DFT results

Q: What does r2SCAN+rVV10 give for monoclinic NpS₂I₂ (C2/m)?
A: The dNN(S–S) is 2.05 angstrom, the minimum neptunium–sulfur bond distance d_min is 2.75 angstrom and the minimum neptunium–iodine bond distance d_min is 3.10 angstrom.

Q: What does r2SCAN give for SrCu2(BO3)2 (I-42m)?
A: The minimum boron–oxygen bond distance d_min is 1.36 angstrom, the minimum copper–oxygen bond distance d_min is 1.92 angstrom and the minimum strontium–oxygen bond distance d_min is 2.61 angstrom.

Task: estimate the r2SCAN result for ZnO (F-43m).
Answer: minimum zinc–oxygen bond distance d_min 1.97 angstrom

Q: What does r2SCAN give for La4Co3MnO12 (P-1)?
A: The minimum manganese–oxygen bond distance d_min is 1.90 angstrom, the minimum cobalt–oxygen bond distance d_min is 1.92 angstrom and the minimum lanthanum–oxygen bond distance d_min is 2.40 angstrom.

Q: What does r2SCAN give for tetragonal hafnium orthosilicate (I4₁/amd)?
A: The minimum silicon–oxygen bond distance d_min is 1.62 angstrom and the minimum hafnium–oxygen bond distance d_min is 2.12 angstrom.

Q: What does r2SCAN give for TiAl3 (I4/mmm)?
A: The dNN(Al–Al) is 2.72 angstrom and the minimum titanium–aluminum bond distance d_min is 2.72 angstrom.

Task: estimate the r2SCAN result for tetragonal HfSr₂O₄ (I4₁/acd).
Answer: minimum hafnium–oxygen bond distance d_min 2.05 angstrom and minimum strontium–oxygen bond distance d_min 2.45 angstrom

Q: What does r2SCAN give for tetragonal Ta₃ZrC₄ (I4/mmm)?
A: The minimum tantalum–carbon bond distance d_min is 2.23 angstrom and the minimum zirconium–carbon bond distance d_min is 2.26 angstrom.

Q: What does r2SCAN+rVV10 give for rhombohedral Pt₂AsTe (R3m)?
A: The minimum platinum–arsenic bond distance d_min is 2.41 angstrom and the minimum platinum–tellurium bond distance d_min is 2.60 angstrom.

Task: estimate the r2SCAN+rVV10 result for tetragonal V₂Te (P4/nmm).
Answer: dNN(V–V) 2.64 angstrom and minimum vanadium–tellurium bond distance d_min 2.75 angstrom

Q: What does r2SCAN+rVV10 give for trigonal cobalt monoselenide (P-3m1)?
A: The minimum cobalt–selenium bond distance d_min is 2.37 angstrom.

Q: What does r2SCAN+rVV10 give for 1T-CrTe2 (P-3m1)?
A: The minimum chromium–tellurium bond distance d_min is 2.70 angstrom.

Q: What does r2SCAN+rVV10 give for rhombohedral InBi₃Te₆ (R3m)?
A: The minimum indium–tellurium bond distance d_min is 2.90 angstrom and the minimum bismuth–tellurium bond distance d_min is 3.05 angstrom.

Task: estimate the r2SCAN result for trigonal Zn₄CdS₅ (P3m1).
Answer: minimum zinc–sulfur bond distance d_min 2.32 angstrom and minimum cadmium–sulfur bond distance d_min 2.48 angstrom

Q: What does r2SCAN give for Ba2YbReO6 (Fm-3m)?
A: The minimum rhenium–oxygen bond distance d_min is 1.95 angstrom, the minimum ytterbium–oxygen bond distance d_min is 2.22 angstrom and the minimum barium–oxygen bond distance d_min is 2.95 angstrom.

Task: estimate the r2SCAN result for tetragonal Rh₂CeP₂ (P4/nmm).
Answer: minimum rhodium–phosphorus bond distance d_min 2.34 angstrom and minimum cerium–phosphorus bond distance d_min 3.10 angstrom